Task: estimate the optB88-vdW//r2SCAN+rVV10 result for bis(ethylcyclopentadienyl)ruthenium adsorbed on a full inhibitor layer of butylphosphonic acid (bound by BuPO3H2 → PC4H10O3* + ½ H2; 5.4 per nm²), less one molecule per cell, on clean Cu(111) (in-plane cell area 1.48 nm²) (remark: not checked against measurements; the reference layer relaxed to a lower form).
Answer: molecular adsorption energy (negative if bound) -0.69 eV

Q: What does DD-r2SCAN give for Mo on the Si site in 4H-SiC (space group #186) (at a cubic (k) Si lattice site, total spin moment 0 μB in the +2 charge state and 1 μB in the +1 charge state) (remark: such values missed their lab check)?
A: The emission width at 0 K (electron capture at charge +2) is 0.40 eV.

Q: What does HSE06-D3(BJ) on r2SCAN+rVV10 geometries give for one H2 molecule on free-standing pristine monolayer h-BN (remark: r2SCAN+rVV10 missed its lab check on the few such cases measured)?
A: The adsorption energy (in its physisorption well, negative if bound) is -0.056 eV.

Task: estimate the transition-state theory on optB88-vdW//r2SCAN+rVV10 result for the reaction [C2H6N]* + HfCp(OMe)3 → OMe* + [C2H6N]Hf(C5H5)(OMe)2 (HfCp(OMe)3 = (cyclopentadienyl)trimethoxohafnium) at a full inhibitor layer of bis(dimethylamino)dimethylsilane (bound by SiMe2(NMe2)2 → SiC4H12N* + C2H6N*; 1.3 per nm²) on bare W(110) (1.48 nm² cell, gas at 10 Pa) (remark: not checked against measurements; a structure isn't fully relaxed; from a constrained structure, not a true saddle; with estimated vibrations).
Answer: log10 of the net rate per site in s⁻¹, ignoring competing reactions (150 °C) -17.9, log10 of the net rate per site in s⁻¹, ignoring competing reactions (250 °C) -15.9 and log10 of the net rate per site in s⁻¹, ignoring competing reactions (350 °C) -14.5

Task: estimate the r²SCAN result for a Zn atom (neighbours O at 1.98, 1.99 and 2.00 Å; H at 1.60 Å; nearest metal Zn at 2.75 Å; 1.6 Å from the defect) at an O vacancy holding one H (charge -1; as H on metal; the missing O was bonded to 1 Ga and 3 Zn; nearest metals Zn at 1.8 Å, Zn at 1.9 Å, Zn at 2.0 Å, Ga at 3.0 Å and In at 3.3 Å) in InGaZnO4 in the amorphous state (remark: such values missed their lab check; a learned potential made the glass; it may ionize in a larger cell; metals trap two of the electrons, and in HSE06 such forms are almost never as stable as charge +1).
Answer: quadrupole coupling C_Q of ⁶⁷Zn -18.8 MHz and field-gradient asymmetry η 0.39

Q: What does HSE06-D3(BJ)//r2SCAN+rVV10 with a CCSD(T) cluster correction give for the etch step (*O)2SiF2 + MeOH(g) → (*O)SiF2(OCH3) + *OH (MeOH breaking the Si-O back bond; once the site has reacted with 1 HF) on amorphous SiO2 surface with a coverage of 4.1 OH/nm² (fourfold-coordinated Si, initially 1.57/1.58 Å from its F neighbors and 1.59/1.61 Å from its O neighbors, 1.61 Å bond dissociates, 1.45 nm² simulation cell) (remark: r2SCAN+rVV10 missed its lab check on barriers; a higher saddle may lie on the way; one patch of a glass that a learned potential made; one site of one small amorphous model; the surface is metastable, as it has a lower form)?
A: The activation barrier (from the adsorbed state) is 1.73 eV, the transition-state energy (relative to the separated reactants) is 0.89 eV and the reverse barrier is 1.23 eV.

Task: estimate the r2SCAN+rVV10 result for the etch step *InF4 + *O + HF(g) + HF(g) → *InF4-F + *O-H + HF(g) (HF splitting its H-F bond over InF4 and O, with a second HF as the proton's relay) on fluorinated bixbyite In2O3(111), with 10.1 F per nm² (1.78 nm² cell) (remark: the saddle covers only a later part of the step; the saddle may be that of another motion; the surface has many forms, and lower ones may exist).
Answer: In-F distance at the transition state (a bond that the reaction forms) 2.04 Å, F-H distance at the transition state (a bond that the reaction forms) 1.02 Å, O-H distance at the transition state (a bond that the reaction forms) 0.97 Å, F-H distance at the transition state (a bond that the reaction breaks, shorter of two) 1.35 Å, F-H distance at the transition state (a bond that the reaction breaks, longer of two) 1.77 Å and lower bound on the transition state's imaginary frequency 57 cm-1

Q: What does RPBE ΔSCF on r2SCAN+rVV10 geometries give for a Ti atom (bonded to 4 N) of gaseous tetrakis(dimethylamido)titanium (Ti(NMe2)4) (free molecule) (remark: its calibration, in a metal, may not carry over; less sure for a transition metal in a compound)?
A: The core-level Ti 2p3/2 binding energy (from the vacuum level, calibrated to one measured line) is 460.40 eV.